{"formula": "Mo4S7Se", "sg": "P3m1, #156", "case": "rhenium atom occupying a molybdenum lattice site (site 3 of 4), 1 of 16 replaced", "xc": "PBE+D3(BJ)", "calculated largest Eg near the Fermi energy [eV]": 0.419, "calculated E_gap (HOMO-LUMO) [eV]": 0.000}